LDA (VWN) run on DyY in R-3m finished: net magnetic moment μ = 2.35 Bohr magnetons per atom
PBE+U run on Mg2FeZn2O5 in No. 12 finished: net magnetic moment μ = 0.00 Bohr magnetons per atom
LDA run on Bi2TiCoO6 in No. 225 finished: net magnetic moment μ = 0.05 Bohr magnetons per atom
r2SCAN run on Pd3Fe2Ge4O14 in No. 150 finished: net magnetic moment μ = 0.17 Bohr magnetons per atom
PBEsol run on Nb3VO8 in No. 65, -3% strain applied along the [010] axis (remark: not the ground state) finished: net magnetic moment μ = 0.28 Bohr magnetons per atom
RPBE run on CoPd3Fe2 in No. 38 finished: net magnetic moment μ = 1.43 Bohr magnetons per atom
r2SCAN run on FeMn7C2 in No. 123 finished: net magnetic moment μ = 1.98 Bohr magnetons per atom
PBE run on CuNi in No. 187, at 5 GPa (remark: doubtful) finished: net magnetic moment μ = 0.06 Bohr magnetons per atom
r2SCAN+rVV10 run on WReSe4 in No. 187 finished: net magnetic moment μ = 0.16 Bohr magnetons per atom
r2SCAN run on LiFeSO4 in No. 63 finished: net magnetic moment μ = 0.00 Bohr magnetons per atom
HSE06 run on K2IrMoO6 in No. 123 finished: net magnetic moment μ = 0.07 Bohr magnetons per atom
r2SCAN+D3(BJ)-ATM run on W3ReS5Se3 in No. 156 finished: net magnetic moment μ = 0.06 Bohr magnetons per atom